Computed values

TaCrScO₇ (C2/m, no. 12) | r2SCAN+rVV10 | atomic volume 14.1 Å3/atom
NaCr2OF5 (Pmc21) | r2SCAN+U | bulk modulus B 73 GPa
Be₂MgP₂ (P3̄m1, no. 164) | AFQMC on cohesion (with the RPA's size correction) | auxiliary-field QMC cohesive energy E_coh 3.74 eV/atom | fraction of the cohesive energy due to electron correlation 38 %
Fe2PdAs2 (I4/mmm), double counting: fixed, bands: r2scan, kelvin: 600 | r2SCAN+DMFT at 600 K with a fixed double counting | share of the density of states projected onto magnetic ions at the poorer gap edge in dynamical mean-field theory (0 if there is no gap or a wide band sets it) 0.00 %
PdGeAs₂ (Pbcn, no. 60), no spin | r2SCAN+rVV10 | formation energy per atom -0.18 eV/atom
Sn₂BiNaTe₄ (P4/mmm, no. 123) | r2SCAN+rVV10 | modulus of elasticity in shear 26 GPa | tensile modulus 66 GPa
V₂Ba₃O₇ (P2₁/m, no. 11) | r2SCAN meta-GGA | modulus of elasticity in shear 47 GPa | tensile modulus 119 GPa
Fe₆Hf₇Ge₆H₈(001) surface (I4/mmm, no. 139) | r2SCAN meta-GGA | specific surface energy 1.45 J m-2
Zr₈Ba₈O₂₃ (P4/mmm, no. 123), no spin | r2SCAN meta-GGA | volumetric mass density 6.13 g/cc | atomisation energy per atom 6.77 eV/atom
CuK₄Sb₃ (I2₁2₁2₁, no. 24) | HSE06 hybrid DFT | theoretical E_g (direct) 0.78 eV | theoretical electronic band gap E_g with SOC included 0.72 eV
Zn₂NiMnHfGe₄ (P4̄m2, no. 115) | r2SCAN meta-GGA | formation energy per atom -0.20 eV/atom
CoPt3 (P-6m2) | r2SCAN meta-GGA | formation energy per atom -0.06 eV/atom
ThTi6N2 (I4/mmm) | r2SCAN meta-GGA | formation energy per atom -0.82 eV/atom
Sn₂SrAs₂ (R3̄m, no. 166) | r2SCAN meta-GGA | formation energy per atom -0.63 eV/atom
tavorite vanadium fluorophosphate | HSE06 hybrid DFT | formation energy per atom -2.56 eV/atom
BiK₁₈P₅ (Cm, no. 8) | r2SCAN+rVV10 | formation energy per atom -0.38 eV/atom